Compound, Case, Theory, Remark, Result
C2H4 adsorbed on α-cristobalite SiO2(101) with 4.9 Si-CH3 per nm², "coverage 0.61 per nm², intact", r²SCAN+rVV10, -, net Bader charge on the adsorbate 0.01 e; vacuum level shift on adsorption -0.02 eV
"InGaZnO4 (amorphous, quench rate = 270 K/ps)", "In atom (bonded to 6 O; 3.66 Å from the defect) at interstitial H (charge -1; as H on metal; nearest metals Zn at 1.7 Å, In at 1.9 Å, Zn at 2.6 Å, Ga at 2.8 Å and Ga at 3.0 Å)", r2SCAN, "such values missed their lab check, which had only other elements; a learned potential made the glass; usually not the lowest form at this charge", quadrupole coupling C_Q of ¹¹⁵In 168 MHz; field-gradient asymmetry η 0.22